Simulation summary

rock-salt scandium phosphide | DFT-PBEsol | incompressibility 104 GPa
hexagonal TiWN$_2$ (P-6m2, hexagonal) | PET-OMAD-S (machine-learned potential) | incompressibility 303 GPa
rhombohedral ordered Sc$_{0.25}$In$_{0.25}$Al$_{0.5}$N (R3m, rhombohedral) | PET-OMat-S (machine-learned potential) | incompressibility 208 GPa
YScAlN3 (P3m1), -2% biaxial strain in the (0001) plane | DFT-PBEsol | incompressibility 229 GPa
tetragonal diplatinum silicide, under 5 GPa | DFT-PBEsol | incompressibility 255 GPa
hexagonal Li$_7$Mg (P-6m2, hexagonal) | DFT-PBE | incompressibility 17 GPa
cubic HfNi$_2$ (Fd-3m, cubic), constrained to the YNi$_2$ lattice | DFT (LDA) | incompressibility 137 GPa
KF (Fm-3m) | DFT-PBEsol | incompressibility 34 GPa [experimental value: bulk modulus 31.9 GPa (cubic, single crystal, 298 K, derived from single-crystal elastic constants)]
antiperovskite Sc$_3$BIn (Pm-3m, cubic) | DFT-PBEsol | incompressibility 82 GPa
AlB2-type hafnium diboride | DFT (r2SCAN) | incompressibility 257 GPa [experimental value: bulk modulus 210 GPa (298 K, derived from measured Young's and shear moduli; common value for TiB2, ZrB2 and HfB2)]
rock-salt LiBr (Fm-3m) | DFT-PBEsol | incompressibility 29 GPa [experimental value: bulk modulus 23.8 GPa]
tetragonal RhNiAl$_2$ (P4/mmm, tetragonal) | DFT (r2SCAN) | incompressibility 194 GPa
wurtzite CdTe (P63mc) | Stillinger-Weber (force field) | incompressibility 28 GPa [experimental value: CdTe (zincblende, F-43m): bulk modulus 42.4 GPa]
rhombohedral calcium cyanamide (R-3m, rhombohedral) | PET-OMAD-S (machine-learned potential) | incompressibility 71 GPa
cubic Hf$_3$TaC$_4$ (Pm-3m, cubic) | DFT-PBEsol | incompressibility 280 GPa
zinc-blende ZnS | PET-OMAD-S (machine-learned potential) | incompressibility 76 GPa [experimental value: bulk modulus 76.9 GPa (sphalerite)]
tetragonal Na$_2$CuO$_2$ (I4/mmm, tetragonal) | SevenNet-l3i5 (machine-learned potential) | incompressibility 43 GPa
CsCl-type cesium bromide, under 2 GPa | DFT-PBEsol | incompressibility 26 GPa [experimental value: CsBr (Pm-3m) at ambient pressure: bulk modulus 16.7 GPa]
B2 ScRh (Pm-3m, cubic) | PET-OMAD-S (machine-learned potential) | incompressibility 139 GPa
tetragonal ordered HgSe$_{0.5}$S$_{0.5}$ (P-4m2, tetragonal) | DFT-PBEsol | incompressibility 55 GPa
cubic CdAu$_3$ (Pm-3m, cubic) | DFT (LDA) | incompressibility 165 GPa
monoclinic YScTa$_2$O$_8$ (P2, monoclinic) | DFT-PBEsol | incompressibility 133 GPa
tetragonal TaW$_2$ (I4/mmm, tetragonal) | PET-OMAD-S (machine-learned potential) | incompressibility 251 GPa
Sc3In (Pm-3m) | DFT-PBE | incompressibility 61 GPa
chalcopyrite LiInTe2 (I-42d) | DFT-PBEsol | incompressibility 26 GPa
orthorhombic YSc$_2$AlN$_4$ (Cmmm, orthorhombic) | PET-OMAD-S+D3(BJ) (machine-learned potential) | incompressibility 210 GPa
wurtzite CdSe (P63mc) | PET-OMAD-S (machine-learned potential) | incompressibility 51 GPa [experimental value: bulk modulus 55 GPa]
cubic titanium orthosilicate (F-43m, cubic) | DFT-PBEsol | incompressibility 116 GPa
bcc vanadium, under 12 GPa | DFT-PBEsol | incompressibility 241 GPa [experimental value: V (bcc, Im-3m) at ambient pressure: bulk modulus 160 GPa]
NaCl-type calcium sulfide, uniaxially strained by +2.4% along [001] | DFT-PBEsol | incompressibility 57 GPa [experimental value: CaS (oldhamite, Fm-3m): bulk modulus 56.7 GPa (isothermal, high-pressure XRD)]
AlB2-type VB2 (P6/mmm), at 10 GPa | DFT-PBEsol | incompressibility 338 GPa [experimental value: VB2 (P6/mmm) at ambient pressure: bulk modulus 322 GPa]
cubic ordered BeTe$_{0.75}$Se$_{0.25}$ (P-43m, cubic) | DFT-PBEsol | incompressibility 64 GPa